DFT results

| crystal | system | functional | remark | result |
|---|---|---|---|---|
| CH3CHCH3 adsorbed on Al-terminated Al3Ti(110) | - | rev-vdW-DF2 | - | sum of net atomic Bader charges over the adsorbate -0.70 e; work function shift on adsorption at 1 adsorbate per 1.4 nm² 0.04 eV; upper end of the adsorbate's harmonic vibrational spectrum 2966 cm^-1 |
| Mo((CH3)3CN)2(N(CH3)2)2 adsorbed on Mo(110) precovered with 24.0 B per nm² | 1.75 nm² cell | rev-vdW-DF2 | the search may have missed a lower arrangement of the layer | sum of net atomic Bader charges over the adsorbate -0.17 e; work-function difference between the surface with and without the adsorbate -1.64 eV; upper end of the adsorbate's harmonic vibrational spectrum 3071 cm^-1 |
| CuO(iPr-amd) adsorbed on Cu(111) | iPr-amd: N,N'-diisopropylacetamidinate | rev-vdW-DF2 | - | sum of net atomic Bader charges over the adsorbate -0.88 e; work function shift on adsorption at 1 adsorbate per 1.41 nm² -0.99 eV; upper end of the adsorbate's harmonic vibrational spectrum 3076 cm^-1 |
| CHCHCHCHCHO adsorbed on Ni(111) | - | rev-vdW-DF2 | - | sum of net atomic Bader charges over the adsorbate -0.96 e; work function shift on adsorption at 1 adsorbate per 0.85 nm² -0.92 eV; upper end of the adsorbate's harmonic vibrational spectrum 3013 cm^-1 |